Q: What does WC give for Cr4InTe8 (space group F-43m) (ferromagnetic alignment)?
A: The magnetic moment is 0.85 Bohr magnetons per atom.

Task: estimate the AM05 result for Mg2Co3Ga (space group R-3m).
Answer: magnetic moment 0.62 Bohr magnetons per atom

Task: estimate the HISS result for Pd3FePt4 (space group P4/mmm) (cell parameters taken from Mn3FePt4).
Answer: magnetic moment 0.87 Bohr magnetons per atom

Experiment gives Ni2MnGa (Fm-3m) at ambient pressure a saturation moment per atom of 1.05 μB.
Q: What does TPSS give for Ni2MnGa (space group I4/mmm) (pressure: 15 GPa)?
A: The magnetic moment is 1.01 Bohr magnetons per atom.

Task: estimate the SOGGA result for FeZnPb2O6 (space group R3).
Answer: magnetic moment 0.41 Bohr magnetons per atom

Task: estimate the PBEsol result for MnFePdNi (space group P2/m) (remark: not the ground state).
Answer: magnetic moment 1.81 Bohr magnetons per atom

Task: estimate the BEEF-vdW result for Ru2Ag2Co (space group R3m) (spins up-up-down).
Answer: magnetic moment 0.11 Bohr magnetons per atom

Q: What does r2SCAN give for Zr3IrCo2 (space group P-3m1)?
A: The magnetic moment is 0.47 Bohr magnetons per atom.

Task: estimate the PBEsol+SOC result for ZnRhCo2C (space group P4/mmm).
Answer: magnetic moment 0.20 Bohr magnetons per atom

Q: What does LDA give for UFe4Si4 (space group I4/m) (remark: not the ground state)?
A: The magnetic moment is 0.20 Bohr magnetons per atom.

Task: estimate the HSE06 result for Fe6Mn3PdNi2 (space group P4/mmm) (cell parameters taken from Fe6Pt3PdNi2).
Answer: magnetic moment 2.63 Bohr magnetons per atom

Task: estimate the PBEsol result for MnPtTe (space group R3m) (-1.5% uniaxial strain along [1-100], other dimensions held).
Answer: magnetic moment 0.00 Bohr magnetons per atom

Task: estimate the LDA result for Fe3Co4Ni5 (space group P4/mmm).
Answer: magnetic moment 1.43 Bohr magnetons per atom

Q: What does PBEsol give for Co4Pt3 (space group I4/mmm)?
A: The magnetic moment is 1.13 Bohr magnetons per atom.

Task: estimate the LDA (VWN) result for MnPd5Bi (space group P4/mmm) (collinear up-up-down state).
Answer: magnetic moment 0.20 Bohr magnetons per atom

Task: estimate the WC result for V3NiCo4Si4 (space group Pm) (remark: doubtful).
Answer: magnetic moment 0.18 Bohr magnetons per atom